DFT results

bare (111)-oriented iridium surface, ordered monolayer of the carboxylic acid C12H24O2 (R-COOH → RCOO* + ½ H2, R = undecyl), coverage 4.49 molecules nm⁻², 2 per surface cell
functional: r²SCAN+rVV10 on rev-vdW-DF2 geometries
remark: this kind of calculation missed its lab check; such changes were mostly too negative
change in work function on coating: -2.02 eV

pristine (100) face of MgO, ordered monolayer of the alcohol C8H18O (R-OH → RO* + H*, R = octyl, H* on a surface anion), coverage 3.79 molecules nm⁻², 1 per surface cell
functional: rev-vdW-DF2
remark: this kind of calculation missed its lab check; such changes were mostly too negative; protons moved, so the layer isn't quite the equation's product
change in work function on coating (the step in the vacuum level, with no band bending): -0.49 eV

pristine (10-10) face of GaN, ordered monolayer of the thiol C11H25NS (R-SH → RS* + H*, R = 11-aminoundecyl, H* on a surface anion), coverage 3.04 molecules nm⁻², 1 per surface cell
functional: BEEF-vdW on rev-vdW-DF2 geometries
remark: this kind of calculation missed its lab check; such changes were mostly too negative
change in work function on coating (the step in the vacuum level, with no band bending): -0.86 eV

bare Pt(111), ordered monolayer of the phosphonic acid C2H7O3P (R-PO(OH)2 → RPO3H* + ½ H2, R = ethyl), 4.28 molecules per nm², 2 per cell
functional: optB88-vdW on rev-vdW-DF2 geometries
remark: this kind of calculation missed its lab check; such changes were mostly too negative; noisy by about 0.05 eV
change in work function on coating: -2.03 eV